* Li₂NpPuF₈ [I4̄]: r²SCAN+U mean net atomic charge of Li from Bader analysis 0.92 e, mean net atomic charge of Np from Bader analysis 2.38 e, mean net atomic charge of Pu from Bader analysis 2.35 e, mean net atomic charge of F from Bader analysis -0.82 e
* Y₁₂Pd₆Bi [Im3̄]: r²SCAN calculated Eg 0.0 eV
* Hf₂CS MAX phase [P6₃/mmc]: r²SCAN compression modulus 184 GPa
* InTaS2 [P-6m2]: r²SCAN wavelength of the dip in reflectivity 490 nm, R at the reflectance dip 30 %
* SrInAl [C2/m]: r²SCAN Sr 4d partial density of states at the Fermi level per eV per Sr atom 0.24, In 5s partial density of states at the Fermi level per eV per In atom 0.055, In 5p partial density of states at the Fermi level per eV per In atom 0.16, Al 3p partial density of states at the Fermi level per eV per Al atom 0.19
* MnCuAl [P4/nmm]: r²SCAN Vzz(Mn) 1.35 ×10²¹ V/m², electric field gradient asymmetry η at the manganese nucleus 0.00, magnitude of CQ(Mn) 10.8 MHz, highest pure quadrupole resonance frequency of manganese 3.24 MHz, Vzz(Cu) 0.34 ×10²¹ V/m², electric field gradient asymmetry η at the copper nucleus 0.00
* FeGeOTe [P2₁2₁2₁]: r²SCAN first-neighbor distance r(Ge–O) 1.85 Å, first-neighbor distance r(Fe–O) 1.89 Å, first-neighbor distance r(Fe–Te) 2.78 Å
* Rb₂Li₂HfO₄ [C2/m]: r²SCAN first-neighbor distance r(Li–O) 1.89 Å, first-neighbor distance r(Hf–O) 2.09 Å, first-neighbor distance r(Rb–O) 2.92 Å
* (NO₂)BiF₆ [Cmmm]: r²SCAN+rVV10 first-neighbor distance r(N–O) 1.11 Å, first-neighbor distance r(Bi–F) 1.99 Å
* TbInSnCl6 [P312]: r²SCAN+rVV10 shifted to the HSE06 gap (remark: 4f levels left out) lowest photon energy with direct absorption coefficient α_dir ≥ 1 μm⁻¹ 4.10 eV, calculated absorption threshold measured from the band-gap energy 0.07 eV, lowest photon energy with direct absorption coefficient α_dir ≥ 10 μm⁻¹ 4.50 eV, 589 nm absorption coefficient due to k-conserving transitions 0.00 per μm, photovoltaic efficiency limit of a 0.5 μm film from direct optical transitions 0.0 %
* Gd5Ga3 [P4/ncc]: r²SCAN imaginary part of the dielectric constant due to interband transitions at 0.5 eV 49, imaginary part of the dielectric constant due to interband transitions at 0.75 eV 44, imaginary part of the dielectric constant due to interband transitions at 1 eV 39, imaginary part of the dielectric constant due to interband transitions at 1.25 eV 32, imaginary part of the dielectric constant due to interband transitions at 1.5 eV 25, imaginary part of the dielectric constant due to interband transitions at 2 eV 14
* AuRu₂O₃F₆ [Cm]: r²SCAN per-atom electron population of the occupied Au(5d) states 9.1, occupied Au 5d band center relative to the valence band maximum -2.80 eV, per-atom electron population of the occupied Ru(4d) states 5.5, occupied Ru 4d band center relative to the valence band maximum -4.65 eV, per-atom electron population of the occupied O(2p) states 4.7, occupied O 2p band center relative to the valence band maximum -4.12 eV